Simulation summary

B2 CoAl (Pm-3m) was studied in DFT-PBEsol, where its density equals 6.34 g/cm³, its energy above competing phases equals -108 meV/atom and its states at Fermi level equals 0.35 per eV per atom. In experiments on CoAl (Pm-3m), the density is 6.14 g/cm³ (B2, from lattice parameters).